Computed values

We ran LAK on r2SCAN geometries on a Zn atom (neighbours O at 1.88, 1.91 and 1.95 Å; nearest metal Ga at 2.97 Å; 4.56 Å from the defect) at an O vacancy (charge +1; the missing O was bonded to 1 In, 2 Ga and 1 Zn; nearest metals Ga at 1.9 Å, Ga at 2.1 Å, In at 2.3 Å, Zn at 2.5 Å and Ga at 2.9 Å) in low-density a-InGaZnO4 (ρ = 4.75 g/cm³) (remark: not checked against measurements; a learned potential made the glass; the isotropic part lacks core polarization; this form is never the stable one in HSE06) and found that its isotropic ⁶⁷Zn hyperfine coupling is 27.0 MHz, its principal ⁶⁷Zn hyperfine value (smallest in size) is 26.1 MHz, its principal ⁶⁷Zn hyperfine value (middle in size) is 26.8 MHz and its principal ⁶⁷Zn hyperfine value (largest in size) is 28.2 MHz.